Simulation summary

C15 ScAl2 (Fd-3m)
functional: PBEsol
near-Fermi-level density of states (DOS, window half-width ≈ 0.4 eV): 0.550 states/eV per atom

CuO (P42/mmc), neutral Cu vacancy, 32-atom cell
functional: MS2
near-Fermi-level density of states (DOS, window half-width ≈ 0.4 eV): 0.506 states/eV per atom

IrRh₃O₈ (C2/m), aluminum at the rhodium position (site 1 of 2), 1-in-6 replacement
functional: PBE
near-Fermi-level density of states (DOS, window half-width ≈ 0.4 eV): 0.518 states/eV per atom

Si7C2Ge5 (R3m)
functional: PBE
remark: doubtful
near-Fermi-level density of states (DOS, window half-width ≈ 0.4 eV): 0.099 states/eV per atom